Calculated properties

CCSD(T)//ωB97X-D3(BJ) gives gas-phase ligand exchange between Si(CH3)3(N(CH3)2) and Si2H6 to give SiH(CH3)2(N(CH3)2) and CH3SiH2SiH3 (remark: not checked against measurements) an enthalpy of reaction at 298 K of 8.7 kJ mol⁻¹.
transition-state theory on optB88-vdW//r2SCAN+rVV10 predicts that the reaction O-H* + RuO4 → O-RuO3(OH)* at a full inhibitor layer of butanoic acid (bound by nPrCOOH + OH* → C4H7O2* + H2O; 3.4 per nm²) on a-SiO2 (4.1 OH/nm²) (1.45 nm² cell, gas at 10 Pa) (remark: not checked against measurements; an unconfirmed saddle; one patch of a glass that a learned potential made; the slab has a lower form; with estimated vibrations) has a common logarithm of the forward reaction rate coefficient (per second, from the adsorbed state) at 250 °C of -6.4.